Computed values

Crystal & Space group & Functional & Remark & Formation energy [eV per atom] \\
\hline
TaNb$_{3}$Sb$_{4}$ & Fdd2, no. 43 & PBE & - & -0.11 \\
Sc$_{2}$Ge$_{2}$S$_{5}$ & P$\bar{3}$m1, no. 164 & vdW-DF-cx & doubtful: it includes the strain energy of another functional's geometry & -1.37 \\
Ag$_{2}$In$_{2}$Sb & Cm, no. 8 & PET-OMAD-S (machine-learned potential) & - & 0.06 \\
NaSbTe$_{2}$ & P4/mmm, no. 123 & r2SCAN & - & -0.43 \\